LAK on r²SCAN geometries gives an In atom (bonded to 4 O; to 5 O without the defect; 3.62 Å from the defect) at an O vacancy holding one H (charge -1; as H on metal; the missing O was bonded to 2 In and 1 Zn; nearest metals In at 1.9 Å, Zn at 2.2 Å, In at 2.2 Å, Ga at 3.3 Å and Ga at 3.6 Å) in a-InGaZnO4 (remark: such values missed their lab check, which had only other elements; a learned potential made the glass; it may ionize in a larger cell; metals trap two of the electrons, and in HSE06 such forms are almost never as stable as charge +1; includes a lasting rearrangement of the glass; the sign means little, as η is near 1) a quadrupole coupling constant C_Q of ¹¹⁵In of -186 MHz.
LAK on r²SCAN geometries predicts that an In atom (bonded to 6 O at 2.10 to 2.32 Å) (the lower in coupling of 2 such) in amorphous 4:2:3 indium-gallium-zinc oxide (pristine, quenched model 5) (remark: such values missed their lab check, which had only other elements; a learned potential made the glass) has a quadrupole coupling constant C_Q of ¹¹⁵In of -193 MHz.
LAK on r²SCAN geometries predicts that an In atom (bonded to 6 O; 2.72 Å from the defect) at interstitial H (charge +1; as a hydroxyl; nearest metals In at 2.7 Å, Ga at 2.7 Å, In at 2.7 Å, In at 2.8 Å and In at 2.9 Å) in amorphous In-Ga-Zn oxide (In:Ga:Zn = 4:1:1) (remark: such values missed their lab check, which had only other elements; a learned potential made the glass) has a quadrupole coupling constant C_Q of ¹¹⁵In of 215 MHz.
r²SCAN with semicore states predicts that an In atom (bonded to 6 O at 2.05 to 2.54 Å) in a-In2O3 (pristine, quenched model 3) (remark: such values missed their lab check, which had only other elements; a learned potential made the glass) has a quadrupole coupling constant C_Q of ¹¹⁵In of 319 MHz.
LAK on r²SCAN geometries predicts that an In atom (bonded to 6 O at 2.12 to 2.41 Å) in amorphous indium-zinc oxide (1:1 In:Zn) (pristine, quenched model 3) (remark: such values missed their lab check, which had only other elements; a learned potential made the glass) has a quadrupole coupling constant C_Q of ¹¹⁵In of 201 MHz.
LAK on r²SCAN geometries gives an In atom (bonded to 5 O at 2.10 to 2.21 Å) in amorphous 5:1:3 indium-gallium-zinc oxide (pristine, quenched model 2) (remark: such values missed their lab check, which had only other elements; a learned potential made the glass) a quadrupole coupling constant C_Q of ¹¹⁵In of -174 MHz.
LAK on r²SCAN geometries predicts that an In atom (bonded to 5 O; to 6 O without the defect; 3.28 Å from the defect) at interstitial H (charge -1; as H on metal; nearest metals Ga at 1.5 Å, In at 2.3 Å, In at 2.9 Å, In at 3.1 Å and In at 3.3 Å) in amorphous In-Ga-Zn oxide (In:Ga:Zn = 2:1:1) (remark: such values missed their lab check, which had only other elements; a learned potential made the glass; usually not the lowest form at this charge; includes a lasting rearrangement of the glass) has a quadrupole coupling constant C_Q of ¹¹⁵In of -197 MHz.
r2SCAN meta-GGA gives an In atom (bonded to 6 O; 2.67 Å from the defect) at interstitial H (charge -1; as a hydroxyl; nearest metals In at 2.7 Å, In at 2.8 Å, In at 2.9 Å, Ga at 2.9 Å and Zn at 3.1 Å) in amorphous 3:1:1 indium-gallium-zinc oxide (remark: such values missed their lab check, which had only other elements; a learned potential made the glass; it may ionize in a larger cell; metals trap two of the electrons, and in HSE06 such forms are almost never as stable as charge +1; includes a lasting rearrangement of the glass) a quadrupole coupling constant C_Q of ¹¹⁵In of 245 MHz and a quadrupolar asymmetry parameter ηQ of 0.20.
r2SCAN meta-GGA predicts that an In atom (bonded to 5 O at 2.08 to 2.28 Å) in amorphous 2:2:1 indium-gallium-zinc oxide (pristine, quenched model 1) (remark: such values missed their lab check, which had only other elements; a learned potential made the glass) has a quadrupole coupling constant C_Q of ¹¹⁵In of -249 MHz and a quadrupolar asymmetry parameter ηQ of 0.70.
HSE06 on r²SCAN geometries gives an In atom (bonded to 5 O; to 4 O without the defect; 3.37 Å from the defect) at interstitial H (charge -1; as H on metal; nearest metals In at 1.8 Å, In at 1.9 Å, Ga at 3.1 Å, In at 3.2 Å and In at 3.4 Å) in amorphous In-Ga oxide (In:Ga = 3:1) (remark: such values missed their lab check, which had only other elements; a learned potential made the glass; usually not the lowest form at this charge; includes a lasting rearrangement of the glass) a quadrupole coupling constant C_Q of ¹¹⁵In of -451 MHz.
HSE06 on r²SCAN geometries predicts that an In atom (bonded to 5 O at 2.09 to 2.22 Å) in amorphous In-Ga-Zn oxide (In:Ga:Zn = 10:1:1) (defect-free, quenched sample 1) (remark: such values missed their lab check, which had only other elements; a learned potential made the glass; the sign means little, as η is near 1) has a quadrupole coupling constant C_Q of ¹¹⁵In of 266 MHz.